We ran r²SCAN+rVV10 on Fe4PdPt3 (I4/mmm) and found that its net magnetic moment μ is 1.8 Bohr magnetons per atom. When ZnCd4In2S8 (No. 119) is calculated with PBEsol+D3 (remark: doubtful: it includes the strain energy of another functional's geometry), the heat of formation is -0.7 eV atom⁻¹. We ran DFT-r2SCAN on Y2Ga2AlN5 (No. 166) (remark: without LO-TO splitting) and found that its top zone-centre optical mode is 679 cm⁻¹. We ran rVV10 on 3R-NbS2 (+0.75% [11-20]/[1-100] shear strain) and found that its density of states N(E) averaged over approximately E_F ± 0.2 eV is 0.993 states/eV per atom, its mean Fermi velocity ⟨v_F⟩ is 2.067 10⁵ m/s, its strain-induced change in total energy is 0.184 meV/atom and its shear stress is 0.394 GPa.